R-3m Sr3P2O8(0001) on P-3m1 La2O3(0001) | r²SCAN+rVV10 | work of separation: 0.65 J/m² | shortest distance across: 2.47 Å | interface dipole: -2.03 eV
Mo₂B (101)/Ta₂N (101̄0) stack | r²SCAN+rVV10 | work of separation: 4.53 J/m² | shortest distance across: 2.07 Å | contact potential: -0.11 eV